Computed values

Q: What does r2SCAN give for Hf5In3(1 1 0) (P4/mmm, no. 123) (8.7 Å film)?
A: The density of states within about 0.2 eV of the Fermi level is 1.036 states/eV per atom.

Task: estimate the r2SCAN result for BaCaAsF (P4/nmm, no. 129).
Answer: formation energy -2.39 eV per atom

Q: What does PBEsol give for Be substituting for Si (site 2 of 2) in SiO2 (Ibam) (1 in 12)?
A: The net spin moment of the cell is 2 μB and the largest spin moment on one atom is 0.369 μB.

Task: estimate the LDA result for a Rh-for-Ir substitution (RhIr) in D019 WIr3 (P63/mmc, no. 194) (1 in 18).
Answer: density of states within about 0.4 eV of the Fermi level 0.581 states/eV per atom

Q: What does HSE06 give for a (100) film of BaPt2Zn4 (about 8 Å thick (on the ordered crystal's own axes), with Ga for the outermost Zn)?
A: The calculated band gap is 0.00 eV.

Task: estimate the PBEsol result for the (001) surface of TiNb2 (Cmcm) (7.1 Å film).
Answer: surface energy 2.07 J/m²

Q: What does r2SCAN give for Ge substituting for Al in InGa3Al2N6 (C222) (1 in 4)?
A: The lattice constant a is 4.560 Å, the lattice constant b is 13.70 Å, the lattice constant c is 4.569 Å, the mean distance from the doped site to its 4 nearest neighbours is 1.919 Å and the change in volume per atom is 1.869 %.

Task: estimate the PBEsol result for Mo2Al2B7C (P1, no. 1) (middle pair).
Answer: density of states within about 0.4 eV of the Fermi level 0.270 states/eV per atom and interaction energy of the pair (negative for attraction) 0.002 eV

Task: estimate the GAM result for a Br-for-O substitution (BrO) in copper(II) oxide (P42/mmc, no. 131) (1 in 16) (remark: doubtful: a missing or small moment may come from starting with too little spin, or none).
Answer: density of states within about 0.4 eV of the Fermi level 0.607 states/eV per atom

Q: What does DD-r2SCANH give for a neutral Mg monovacancy (VMg) in Mg2MnSe3 (Cm, no. 8) (30-atom cell) (remark: not the ground state)?
A: The calculated widest gap near the Fermi level is 2.384 eV, the net spin moment of the cell is 23 μB and the largest spin moment on one atom is 4.471 μB.

Q: What does rVV10 give for a sheet of HfZrS3Se (C2/m) (1 layer)?
A: The calculated band gap is 0.83 eV.

Q: What does optPBE-vdW give for ScAg8Zn2(1 1 0) (C2/m, no. 12) (7.9 Å film)?
A: The density of states within about 0.2 eV of the Fermi level is 0.462 states/eV per atom.

Q: What does PBEsol give for ilmenite zinc metastannate(10-11) (4.4 Å film)?
A: The surface energy is 1.61 J/m².

Task: estimate the HSE06 result for the neutral N interstitial (N_i) in LaMnAl3 (Pm-3m, no. 221) (40-atom cell, from the pure elements) (remark: doubtful: it includes the strain energy of another functional's geometry).
Answer: formation energy -0.45 eV

Q: What does vdW-DF2 give for Pt substituting for Pd in NbPdSi (Pnma) (1 in 8) (remark: doubtful: it includes the strain energy of another functional's geometry)?
A: The substitution energy is -0.37 eV.

Task: estimate the r2SCAN result for a slab cut parallel to the (100) plane of Ta3WMo2 (about 9 Å thick (on the ordered crystal's own axes), with Cr for the outermost Mo) (remark: doubtful).
Answer: density of states within about 0.2 eV of the Fermi level 0.872 states/eV per atom